Computed values

According to harmonic transition-state theory on RPBE//rev-vdW-DF2, the reaction Rh(C2H4)2(acac)* → Rh(CH3C(O)CHC(CH2)O)(C2H4)2* + H* on Rh(100) (acac: acetylacetonate) has a log10 of the rate constant of the forward reaction in s⁻¹ at 200 °C of 6.6, a log10 of the rate constant of the forward reaction in s⁻¹ at 300 °C of 7.7, a log10 of the rate constant of the forward reaction in s⁻¹ at 400 °C of 8.5, a log₁₀(k_−1/s⁻¹), reverse step, per site with θ = 1 for each reacting adsorbate, T = 300 °C of 2.1 and a reactive sticking coefficient at 300 °C (log10) of -11.2.